Simulation summary

the gas-phase proton-transfer reaction Ti(CH3O)3F + CH3OH → Ti(CH3O)4 + HF was studied in ωB97X-D3(BJ), where its Ti-O distance (new bond in the first product) equals 1.80 Å, its Ti-O Mayer bond order (new bond in the first product) equals 0.97, its Hirshfeld charge on the Ti in the first product equals 0.67 e, its H-F distance (new bond in the second product) equals 0.93 Å and its H-F Mayer bond order (new bond in the second product) equals 0.97.

the second intermediate in the aqueous cleavage of the Ti-O bond of Ti(OH)F2-OTi(OH)3 (a cluster model of TiO2) by H3PO4 (3 further explicit waters, etchant at 1 mol/L, a path on which the metal first binds the new group; at this point: with the bond whole and a new group other than water on the metal) was studied in B3LYP-D4/C-PCM, where its Ti-O distance (bond to the leaving group) equals 1.807 Å.